Computed values

We ran DFT-r2SCAN on a Co substitutional on Rh (site 4 of 4) in tetragonal W2Rh9Zn (P4/mmm, No. 123) (5.56% Co substitution) and found that its lattice constant a is 3.816 Å, its lattice constant c is 11.41 Å, its mean distance from the doped site to its 12 nearest neighbours is 2.663 Å and its change in volume per atom is -0.991 %.
When a Ge substitutional on Sb in orthorhombic Mg2InSbN4 (Pmn2_1, No. 31) (site fraction 1/4) is calculated with PBEsol+SOC (remark: doubtful: the moment doesn't fit the electron count, so bands are partly filled on this k-mesh), the computed widest gap near the Fermi level is 1.133 eV and the computed gap between filled and empty levels is 0.000 eV.
When monoclinic Hf2ZrV2Se10 (C2/m, No. 12) is calculated with HSE06+D3(BJ), the computed band gap is 0.00 eV.
We ran BEEF-vdW on a neutral O monovacancy (next to 1 Fe and 1 Li) in rhombohedral LiFePb2O6 (R3, No. 146) (40-atom supercell, referenced to the pure elements) (remark: doubtful: it includes the strain energy of another functional's geometry) and found that its formation energy is 1.19 eV.
We ran HISS on a rhombohedral InAu2Sb(11-20) slab (R-3m, No. 166) (6.3 Å slab) (remark: doubtful: it includes the strain energy of another functional's geometry) and found that its surface energy is 0.67 J/m2.
When a neutral H interstitial in tetragonal ScPt12Sn3 (P4/mmm, No. 123) (32-atom supercell) is calculated with HISS, the density of states within about 0.4 eV of the Fermi level is 0.279 states/eV per atom.
We ran DFT-PBEsol on a neutral Sc monovacancy (next to 2 Sc, 4 Si and 8 Zn) in orthorhombic Sc2Zn3Si (Fmmm, No. 69) (36-atom supercell, referenced to the pure elements) and found that its formation energy is 2.76 eV.
We ran HISS+SOC on a monoclinic Sc3PTe(010) slab (P2_1/m, No. 11) (7.8 Å slab) and found that its work function is 3.43 eV.
We ran PET-OMat-S (machine-learned potential) on a Mo substitutional on In in L12 Pt3In (site fraction 1/8) and found that its substitution energy is -0.13 eV.
We ran MACE-MPA-0 (machine-learned potential) on monoclinic SrPb2C3O9 (C2, No. 5) and found that its highest zone-centre vibration of the computed cell is 1399 cm⁻¹.
When Pd substituting for Ni in MgIrNiGa (F-43m) (1 in 8) is calculated with DFT-HSE06, the density of states within about 0.4 eV of the Fermi level is 0.314 states/eV per atom.
We ran SOGGA on a tetragonal NbRu3(100) slab (I4/mmm, No. 139) (3.8 Å slab) and found that its density of states within about 0.2 eV of the Fermi level is 1.729 states/eV per atom.
When the (11-20) surface of NiAs-type AlP (P63/mmc) (5.4 Å film) is calculated with DFT-r2SCAN, the density of states within about 0.4 eV of the Fermi level is 0.304 states/eV per atom.
We ran DFT-r2SCAN on a (110)-cut slab of MnRhTe (thickness t ≈ 11 Å (ordered-cell indices), Cd substitution at the outermost Mn sites) and found that its density of states within about 0.2 eV of the Fermi level is 0.481 states/eV per atom, its spin polarisation near the Fermi level is 37.13 % and its largest spin moment on one atom is 4.080 μB.
When orthorhombic KRbCo4Se4 (Cmmm, No. 65) is calculated with HSE12s (remark: doubtful), the volume is 23.1 Å³/atom.
We ran DFT-HSE06 on a hexagonal YScCSe(11-20) slab (P6_3mc, No. 186) (3.6 Å slab) (remark: doubtful: this k-mesh is coarse for a metal) and found that its ionization energy is 4.27 eV.